compound  symmetry  case  method  remark  result
pristine GaAs(110)  -  F atom (bonded to As of the surface) of reacted F2 (split into F (on As) and F (on Ga)), surface coverage 0.74 nm⁻²  r2SCAN ΔSCF on r2SCAN+rVV10 geometries  not checked against measurements; other products may be lower  chemical shift ΔEb of the fluorine 1s binding energy relative to fluorine bonded to fluorine in F2 vapour -7.37 eV; F 1s initial-state shift vs F bound to F in gaseous F2 -3.32 eV; final-state part of ΔBE(F 1s) vs. F bonded to F in F2(g) -4.05 eV
OSG (SiCOH) with one methyl group per three Si atoms (modeled as Si30C10O55H30)  -  reaction Si-CH3 + HBr → Si-Br + CH4 of one molecule with one Si-CH3 bond, post-reaction structure, single representative site, starting from Si-C length 1.83 Å, attacked Si coordination 3 O + 1 C, leaving C coordination 3 H + 1 Si, angles at C of 110, 111 and 111 deg to the bond  r2SCAN+rVV10  the glass is a bond-switching model  distance between the attacked Si and the Br of the molecule 2.20 Å
Y/W co-substituted rutile TiO2 (2 Y and 1 W per 16 f.u., each replacing one Ti)  -  lowest-energy configuration found, relaxed to zero stress, space group P1, ideal rutile axes with a ≤ b, single domain at 0 K and constant strain  PBEsol  the same calculation in r2SCAN+rVV10 missed its lab check; the rutile cell can't hold a distortion that may lower it; the cell is polar, so this may be a frozen ferroelectric's response; undoped rutile TiO2 comes out much too soft  dielectric constant along b between fields of ±1 MV/cm 170; P_ind along b (E = 1 MV/cm, stiffer sense) 11.61 μC/cm2; charged energy density for a b-axis field of 1 MV/cm with the dielectrically stiffer polarity 5.62 J/cm³; induced dipole moment per unit volume at 1 MV/cm along the dielectrically softer sense of b 18.26 μC/cm2; stored energy density ∫E dP from 0 to 1 MV/cm along b, on the softer side of the P–E curve 9.37 J/cm³
a-InGaO (In:Ga = 3:1)  -  O atom (bonded to 4 In; 2.85 Å from the defect) at an O vacancy (charge 0; the missing O was bonded to 4 In; nearest metals In at 1.5 Å, In at 2.2 Å, In at 2.2 Å, In at 2.5 Å and In at 3.7 Å)  LAK on r2SCAN geometries  such values missed their lab check; a learned potential made the glass  ¹⁷O QCC (C_Q) -1.84 MHz
a-InGaO (In:Ga = 2:1)  -  O atom (bonded to 1 In and 3 Ga; 3.35 Å from the defect) at interstitial H (charge -1; as H on metal; nearest metals In at 1.7 Å, In at 2.7 Å, In at 2.9 Å, In at 3.3 Å and In at 3.4 Å)  LAK on r2SCAN geometries  such values missed their lab check; a learned potential made the glass; usually not the lowest form at this charge; includes a lasting rearrangement of the glass  ¹⁷O QCC (C_Q) 2.92 MHz
diamond cubic Si  Fd-3m  Al on Si's site next to interstitial Si, net spin 1 μB at charge +2 and 0 μB at charge +1  DD-r2SCAN  it has rearranged away from the named sites  charge-state transition level (2+/+) referenced to the VBM 0.20 eV; charge-state transition level (2+/+) under the CBM 0.94 eV
a-InGaZnO4 (low density, 4.75 g/cc)  -  hydroxyl's O at interstitial H (charge +1)  HSE06 on r2SCAN geometries  such values missed their lab check; a learned potential made the glass; some sites aren't minima in HSE06; some sites include a lasting rearrangement of the glass  size of the quadrupole coupling C_Q of ¹⁷O, mean over the 4 sites where it's bonded to 1 In, 1 Ga and 1 Zn 5.83 MHz
HCHO* → CH2* + O* on Ir(111) precovered with 1.9 hfac nm⁻²  -  1.61 nm² cell, hfac: hexafluoroacetylacetonate  r2SCAN+rVV10//rev-vdW-DF2  the same calculation in rev-vdW-DF2 missed its lab check on clean surfaces' barriers  energy barrier for the surface reaction from the adsorbed initial state 1.21 eV; transition-state energy relative to the separately adsorbed products 1.29 eV